Simulation summary

Within HSE12, tetragonal lithium copper scandium sulfide (LiCuSc₂S₄) [I4̄2m, no. 121] is found to have a calculated minimum direct energy gap of 3.288 eV, a Hill-averaged shear modulus G_H of 14.88 GPa, an E_Hill of 40.81 GPa, a single-crystal elastic constant C11 of 69.82 GPa, a single-crystal elastic constant C12 of 52.44 GPa and a single-crystal elastic constant C13 of 45.14 GPa.